Simulation summary

Within r2SCAN+rVV10//rev-vdW-DF2, the reaction CHNH2* → CHNH* + H* on Ru/Si-terminated CsCl-type RuSi(110) (remark: the same calculation in rev-vdW-DF2 missed its lab check) is found to have an Ea from the adsorbed reactant of 1.25 eV. The H_i-N_i associate in baddeleyite-type HfO2 (total spin moment of 1 μB in the -1 charge state and 0 μB in the -2 charge state, with a metastable structure in the -2 charge state) was studied in HSE06 (remark: one charge is never the lowest (negative U); the same atoms are lower as another defect; such energies were too low in their lab check), where its vertical emission energy for radiative capture of an electron by the defect in charge state -1 equals 1.14 eV and its vertical photoionization energy for electron emission from charge state -2 equals 4.43 eV.